Calculated properties

Task: estimate the r2SCANh result for ScVCl2F4 (space group P1).
Answer: calculated band gap 2.4 eV

Task: estimate the GW (G₀W₀@r2SCAN) result for Li2SrGeO4 (space group I-42m).
Answer: calculated band gap 7.2 eV

Q: What does HSEsol give for MgAl2Se4 (space group P3m1)?
A: The calculated band gap is 0.1 eV.

Task: estimate the DFT-r2SCAN result for NaGdO2 (space group I4_1/amd).
Answer: calculated band gap 4.4 eV

Q: What does an optimally tuned hybrid with spin-orbit coupling give for Sr2RhH5 (space group P4/nmm)?
A: The calculated band gap is 1.6 eV.

Q: What does DFT-HSE06 give for TlAs2O6 (space group P-31m)?
A: The calculated band gap is 2.1 eV.

Q: What does DFT-r2SCAN give for GdRhZn2 (space group I4/mmm)?
A: The calculated band gap is 0.0 eV.

Task: estimate the DFT-HSE06 result for monoclinic NiP2 (space group C2/c).
Answer: calculated band gap 1.2 eV
Experiment gives it an optical gap of 0.73 eV (298 K).

Task: estimate the DFT-r2SCAN result for Li4SrN2 (space group I4_1/amd).
Answer: calculated band gap 1.3 eV

Task: estimate the r2SCAN+rVV10 result for Ni(UO2)2(PO4)2·12H2O (space group P-1).
Answer: calculated band gap 1.5 eV

Q: What does r2SCANh give for K2PdF6 (space group P-3m1)?
A: The calculated band gap is 3.9 eV.

Task: estimate the DFT-HSE06 result for KSc(SO4)2 (space group P-3m1).
Answer: calculated band gap 6.2 eV